DFT results

| formula | measured | method | calculated band gap [eV] |
|---|---|---|---|
| tetragonal HfO2 | HfO2 (phase not stated): band gap = 5.68 eV | HSE06 | 6.38 |